Ta(NMe2)5 adsorbed on 4H-SiC(0001), with one H on each top Si atom, coverage 1.02 × 10¹⁴ cm⁻², molecular state by RPBE-D3//r²SCAN+rVV10 (remark: not checked against measurements) => adsorption energy, defined as E(adsorbate/surface) − E(surface) − E(free adsorbate) -0.71 eV
SiHBr3 adsorbed on Si-terminated C49-TiSi2(021) (axes a < c < b) by rev-vdW-DF2 (remark: this method missed its lab check) => energy of adsorption (negative = exothermic) -0.42 eV, reaction energy to form it from the gases HBr, SiH₄ and H₂ -2.72 eV
SiH₂(CH₃)₂ adsorbed on the Ni(111) surface by r²SCAN+rVV10//rev-vdW-DF2 (remark: the same calculation in rev-vdW-DF2 missed its lab check; some starts fell apart, so it may be short-lived) => energy of adsorption (negative = exothermic) -0.38 eV, reaction energy to form it from the gases CH₄, SiH₄ and H₂ 0.12 eV
CH₃CH₂CH₂CH₃ adsorbed on the Ru(101̄5) surface by RPBE//rev-vdW-DF2 (remark: the same calculation in rev-vdW-DF2 missed its lab check) => energy of adsorption (negative = exothermic) 0.17 eV, reaction energy of formation from gaseous CH₄ and gaseous H₂ 2.56 eV